Computed values

DFT-r2SCAN predicts that a neutral vacant N site (Va_N) in YScN2 [R-3m] (supercell size: 28 atoms) has a computed maximum gap around the Fermi energy of 0.755 eV and a computed highest occupied to lowest unoccupied eigenvalue gap of 0.000 eV. r2SCAN+SOC gives Sr on the Ba site (Sr_Ba) in BaIrCu [C2/m] (sublattice concentration 1/12) (remark: doubtful: it includes the strain energy of another functional's geometry) a substitution energy E_sub of -0.12 eV. DFT-PBEsol gives a neutral La-on-Ca antisite (La_Ca) in CaLa2Te3 [P-3m1] (supercell size: 24 atoms) a DOS within ~0.4 eV of E_F of 0.573 states/eV per atom. DFT-PBEsol gives BaMoF6 [R-3] a transverse acoustic velocity v_T in polycrystalline form of 2.041 km/s and an elastic Debye temperature θ_D of 238.5 K. SG4 predicts that Na on the In site (Na_In) (site 2 of 3) in Pt3In2 [P6_3/mmc] (sublattice concentration 1/16) (remark: doubtful: it includes the strain energy of another functional's geometry) has a substitution energy E_sub of 1.90 eV. DFT-r2SCAN predicts that a (100) slab of CrRh2Co [I4/mmm] (5.6 Å slab) has a DOS within ~0.2 eV of E_F of 1.200 states/eV per atom, a spin polarization around the Fermi energy of 15.60 % and a largest local magnetic moment (spin contribution) of 3.392 μB. r2SCAN+SOC gives a neutral La vacancy in LaTiSb2 [P4/nmm] (32-atom cell, from the pure elements) (remark: doubtful: it includes the strain energy of another functional's geometry) a formation energy E_f of 3.96 eV. DFT-PBEsol gives MnRh2TeO8 [P2/m] a DOS within ~0.4 eV of E_F of 0.411 states/eV per atom, a spin polarization around the Fermi energy of 10.15 % and a largest local magnetic moment (spin contribution) of 2.087 μB.